Simulation summary

Pr2Au3In5 (space group Cmc21, #36) | r²SCAN | electron-phonon resistivity at 300 K: 65.4 μΩ-cm
AlSiCN (space group P3m1, #156) | r²SCAN | density: 3.25 g cm⁻³ | signed distance to the hull of all other phases (positive above): 40 meV atom⁻¹ | E_coh per atom: 6.09 eV/atom
Mg8V5O16 (space group C2/m, #12) | r²SCAN+U (remark: the magnetic order is undecided) | maximum on-site magnetic moment: 1.50 μ_B | μ0M: 0.00 T | energy of the lowest non-ferromagnetic order relative to the ferromagnetic state: -37 meV per magnetic atom
ordered Hg0.5Zn0.5Se0.5S0.5 (space group R3m, #160) | Boltzmann equation in r²SCAN+rVV10 | r2SCAN BTE coherent share of κ_lat at 300 K: 5.10 % | ratio of largest to smallest principal lattice thermal conductivity at 300 K from the phonon Boltzmann equation at the r²SCAN level: 2.33 | smallest principal value of the lattice thermal conductivity tensor at 300 K from the Boltzmann transport equation with r²SCAN: 0.87 W/(m·K) | average phonon broadening relative to mode frequency at 300 K from the BTE with the r2SCAN functional: 5.34 % | orientation-averaged phonon thermal conductivity at 300 K from r²SCAN Boltzmann transport calculations: 1.63 W/(m·K)
double perovskite La2NiOsO6 | r²SCAN | average volume per atom: 12.4 Å³/atom
Ca2InGe2 (space group P4/mbm), gap: HSE06 | r²SCAN, with independent particles | layer thickness d (OD = 3, λ = 193 nm): 59 nm | film n at 193 nm: 1.10 | Im(ñ) of the film at 193 nm: 1.89
Dy2MnPdO6 (space group P21/c, #14) | r²SCAN+U (remark: without scattering by spins) | κL along a at 300 K (BTE, r2SCAN+U): 4.73 W/(m·K) | lattice thermal conductivity along the b axis at 300 K (BTE, r2SCAN+U): 5.19 W/(m·K) | lattice thermal conductivity along the c axis at 300 K (BTE, r2SCAN+U): 4.01 W/(m·K) | r2SCAN+U Boltzmann-transport lattice thermal conductivity κl along the highest-κ direction at 300 K: 5.19 W/(m·K) | directionally averaged isotopically pure lattice thermal conductivity κ_lat at 300 K from the Boltzmann transport equation with r²SCAN+U: 4.63 W/(m·K)
LaRhS3 (space group Pnma, #62), element: Rh | r²SCAN+rVV10, harmonic | RMS displacement of Rh along one axis at 298 K (r2SCAN): 0.065 angstrom
Cu2ZnSiTe4 (space group I-4) | HSE06 with independent particles | independent-particle optical dielectric constant from the HSE06 band structure: 8.76 | absorption coefficient α at λ = 248 nm from the HSE06 band structure: 95.46 per μm
SrIr2P2 (space group P3221) | HSE | calculated minimum vertical gap between the valence and conduction bands: 0.62 eV
PtSbSe (space group P213, #198) | r²SCAN | average volume per atom: 21.8 Å³/atom
BaYCuTe3 (space group Cmcm) | Boltzmann equation in r²SCAN+rVV10 | r2SCAN BTE coherent share of κ_lat at 300 K: 8.83 % | ratio of largest to smallest principal lattice thermal conductivity at 300 K from the phonon Boltzmann equation at the r²SCAN level: 2.54 | smallest principal value of the lattice thermal conductivity tensor at 300 K from the Boltzmann transport equation with r²SCAN: 1.00 W/(m·K) | average phonon broadening relative to mode frequency at 300 K from the BTE with the r2SCAN functional: 2.62 % | orientation-averaged phonon thermal conductivity at 300 K from r²SCAN Boltzmann transport calculations: 1.62 W/(m·K)